DFT results

the gas-phase ion-pair formation e⁻ + GaCl2(NEt2) → GaCl2⁻ + NEt2⁺ (rearranged) + e⁻ was studied in ωB97M-V//ωB97X-D3(BJ) (remark: not checked against measurements), where its thermochemical threshold E<sub>th</sub>(0 K) equals 5.09 eV.
Within ωB97M-V//ωB97X-D3(BJ), the gas-phase dissociative electron attachment e⁻ + SiCl2(SMe) → SiCl(SMe) + Cl⁻ (remark: not checked against measurements) is found to have a thermochemical threshold E<sub>th</sub>(0 K) of -0.86 eV.
Within B2GP-PLYP-D3(BJ)//ωB97X-D3(BJ), the electron-induced loss of a singly charged hydrogen cation from gas-phase GaHBr leaving neutral GaBr and 2 free electrons (remark: not checked against measurements) is found to have a thermochemical threshold E<sub>th</sub>(0 K) of 14.50 eV.
Within B2GP-PLYP-D3(BJ)//ωB97X-D3(BJ), the gas-phase ion-pair formation e⁻ + InMeBr → InMe⁺ + Br⁻ + e⁻ (remark: not checked against measurements) is found to have a thermochemical threshold E<sub>th</sub>(0 K) of 6.33 eV.
Within PBE0-D3(BJ)//ωB97X-D3(BJ), the NH<sub>2</sub>⁺ + MgF + 2e⁻ fragmentation channel of gas-phase MgF(NH<sub>2</sub>) under electron impact (remark: not checked against measurements) is found to have a thermochemical threshold E<sub>th</sub>(0 K) of 14.42 eV.
the gas-phase dissociative electron attachment e⁻ + HiPr-fmd → CH3CHNHCHNCH(CH3)2⁻ + CH3 (parent molecule: N,N'-diisopropylformamidine) was studied in B2GP-PLYP-D3(BJ)//ωB97X-D3(BJ) (remark: not checked against measurements), where its thermochemical threshold E<sub>th</sub>(0 K) equals 3.23 eV.
the gas-phase dissociative ionization e⁻ + SbPhCl2 → SbPhCl + Cl⁺ + 2 e⁻ was studied in PBE0-D3(BJ)//ωB97X-D3(BJ) (remark: not checked against measurements), where its thermochemical threshold E<sub>th</sub>(0 K) equals 16.33 eV.
the gas-phase ion-pair formation e⁻ + Mg(iPr)Cl → MgCl⁻ + iPr⁺ + e⁻ was studied in B2GP-PLYP-D3(BJ)//ωB97X-D3(BJ) (remark: not checked against measurements), where its thermochemical threshold E<sub>th</sub>(0 K) equals 7.97 eV.
the gas-phase dissociative ionization e⁻ + BMe(NH2) → B(NH2)⁺ + CH3 + 2 e⁻ was studied in ωB97M-V//ωB97X-D3(BJ) (remark: not checked against measurements), where its thermochemical threshold E<sub>th</sub>(0 K) equals 11.88 eV.
the gas-phase ion-pair formation e⁻ + Rh(CO)(PMe3) → Rh(CO)⁻ + PMe3⁺ + e⁻ was studied in PBE0-D3(BJ)//ωB97X-D3(BJ) (remark: not checked against measurements), where its thermochemical threshold E<sub>th</sub>(0 K) equals 8.27 eV.
the gas-phase dissociative electron attachment e⁻ + TiMeCl3 → TiCl3⁻ + CH3 was studied in CCSD(T)//ωB97X-D3(BJ) (remark: not checked against measurements; some of this molecule's thresholds have a large triples correction), where its thermochemical threshold E<sub>th</sub>(0 K) equals 0.41 eV.
Within r2SCAN-D4//ωB97X-D3(BJ), the production of OH⁻ plus C(OH) by dissociative attachment of a free electron to vapor-phase C(OH)<sub>2</sub> (remark: not checked against measurements) is found to have a thermochemical threshold E<sub>th</sub>(0 K) of 2.90 eV.
the gas-phase dissociative electron attachment e⁻ + Co(SiH3)(CO)2 → Co(CO)2⁻ + SiH3 was studied in CCSD(T)//ωB97X-D3(BJ) (remark: not checked against measurements; a ground state's spin is unsure), where its thermochemical threshold E<sub>th</sub>(0 K) equals 1.08 eV.
the gas-phase ion-pair formation e⁻ + RhCp(CO)(PF3) → RhCp(CO)⁺ + PF3⁻ + e⁻ was studied in ωB97M-V//ωB97X-D3(BJ) (remark: not checked against measurements), where its thermochemical threshold E<sub>th</sub>(0 K) equals 9.38 eV.
the gas-phase ion-pair formation e⁻ + RhCp(NCMe) → RhCp⁻ + MeCN⁺ + e⁻ (NCMe: acetonitrile) was studied in r2SCAN-D4//ωB97X-D3(BJ) (remark: not checked against measurements), where its thermochemical threshold E<sub>th</sub>(0 K) equals 12.27 eV.
the gas-phase ion-pair formation e⁻ + P(OEt)2 → P(OEt)⁻ + OEt⁺ (rearranged) + e⁻ was studied in ωB97M-V//ωB97X-D3(BJ) (remark: not checked against measurements), where its thermochemical threshold E<sub>th</sub>(0 K) equals 9.18 eV.
the gas-phase dissociative electron attachment e⁻ + PO → P⁻ + O was studied in ωB97M-V//ωB97X-D3(BJ) (remark: not checked against measurements), where its thermochemical threshold E<sub>th</sub>(0 K) equals 5.45 eV.
Within PBE0-D3(BJ)//ωB97X-D3(BJ), the reaction SeCl(NCO)(g) + e⁻ → Se(NCO)⁻(g) + Cl(g) (remark: not checked against measurements) is found to have a thermochemical threshold E<sub>th</sub>(0 K) of 0.01 eV.
Within CCSD(T)//ωB97X-D3(BJ), the gas-phase dissociative electron attachment e⁻ + AlHI → AlI⁻ + H (remark: not checked against measurements) is found to have a thermochemical threshold E<sub>th</sub>(0 K) of 1.06 eV.
Cl⁻ formation from gaseous MoSCl<sub>4</sub> by electron-induced ion-pair dissociation, leaving MoSCl<sub>3</sub>⁺ was studied in CCSD(T)//ωB97X-D3(BJ) (remark: not checked against measurements; some of this molecule's thresholds have a large triples correction), where its thermochemical threshold E<sub>th</sub>(0 K) equals 6.80 eV.
Within ωB97M-V//ωB97X-D3(BJ), the gas-phase dissociative electron attachment e⁻ + IrF → Ir + F⁻ (remark: not checked against measurements; includes a large, rough spin-orbit shift) is found to have a thermochemical threshold E<sub>th</sub>(0 K) of 0.84 eV.
Within B2GP-PLYP-D3(BJ)//ωB97X-D3(BJ), the gas-phase ion-pair formation e⁻ + TiHCl → TiH⁺ + Cl⁻ + e⁻ (remark: not checked against measurements) is found to have a thermochemical threshold E<sub>th</sub>(0 K) of 7.94 eV.
Within PBE0-D3(BJ)//ωB97X-D3(BJ), the gas-phase dissociative ionization e⁻ + GaMe(NH2) → Ga(NH2) + CH3⁺ + 2 e⁻ (remark: not checked against measurements) is found to have a thermochemical threshold E<sub>th</sub>(0 K) of 11.14 eV.
Within PBE0-D3(BJ)//ωB97X-D3(BJ), the gas-phase dissociative ionization e⁻ + TMDSO → (CH3)2SiHOSi(CH3)2⁺ + H + 2 e⁻ (parent molecule: 1,1,3,3-tetramethyldisiloxane) (remark: not checked against measurements) is found to have a thermochemical threshold E<sub>th</sub>(0 K) of 9.67 eV.